Computed values

Nb2MoCu (space group P4/mmm) by r2SCAN meta-GGA → Debye temperature (elastic) 360.4 K